DFT results

GGA-PBEsol run on ZB gallium monoarsenide, Te replacing As (TeAs), charge +1 finished: diagonal element of the isotropic on-site force-constant matrix of Te = 8.1 eV/Å²
HSE run on 3C-carborundum, Te replacing C (TeC), charge +2 finished: diagonal element of the isotropic on-site force-constant matrix of Te = 26.3 eV/Å²